Crystal & Space group & Functional & Result \\
\hline
RbNaTl2Cl4 & P2/m & r2SCAN+rVV10 shifted to the HSE06 gap & refractive index extrapolated to infinite wavelength 1.83; electronic dielectric constant 3.35; 589 nm refractive index 1.88; birefringence in the long-wavelength limit 0.019; refractive-index anisotropy at 589 nm 0.021; Abbe number 25 \\
Cs2CeI6 & Fm-3m & r2SCAN+rVV10 shifted to the HSE06 gap & refractive index extrapolated to infinite wavelength 2.10; electronic dielectric constant 4.40; 589 nm refractive index 2.49; photon energy hν at the 1 per micron onset of direct absorption 2.02 eV; calculated absorption threshold measured from the band-gap energy 0.23 eV; photon energy hν at the 10 per micron onset of direct absorption 2.25 eV \\